We ran PBEsol on the (11-20) surface of Cr4ZnC2P (P-6m2) (5.7 Å film) and found that its net spin moment is 0.35 Bohr magnetons per atom. We ran HSE06 on Si$_{\mathrm{Ge}}$ in SnGeO$_3$ (P2$_1$/c) (1-in-8 replacement) and found that its calculated largest energy gap near the Fermi level is 2.898 eV and its calculated HOMO-LUMO gap is 2.898 eV. When a (11$\bar{2}$0)-oriented Cd$_3$HgZnS$_5$ surface (R3m) (slab thickness = 8.1 Å) is calculated with PBEsol, the CBM depth below vacuum is 4.43 eV. We ran r2SCAN on FeRhNi$_2$ (P4/mmm) and found that its bulk modulus B is 218 GPa. We ran vdW-DF-cx on Mn$_{\mathrm{Ir}}^{0}$ (site 2 of 2) in Ti$_2$MnIr$_2$NiAl$_2$ (P$\bar{4}$m2) (simulation box of 32 atoms) and found that its electronic DOS in a window of about ±0.4 eV centered on the Fermi energy is 0.546 states/eV per atom, its spin polarization around the Fermi energy is -19.53 %, its total spin moment per cell is 1.63 μB and its largest local magnetic moment (spin contribution) is 1.012 μB. When a (100)-oriented AgCu$_4$Al$_2$ surface (I4/mmm) (slab thickness = 7.5 Å) is calculated with HISS (remark: doubtful: it includes the strain energy of another functional's geometry), the surface energy σ is 1.53 J/m2. We ran r2SCAN+D3(BJ) on ordered NbSe$_{0.25}$S$_{1.75}$ (P3m1) and found that its atomic volume is 19.7 Å^3/atom. We ran mBEEF on the (100) surface of MoPtNi2 (I4/mmm) (5.6 Å film) and found that its work function φ is 4.81 eV.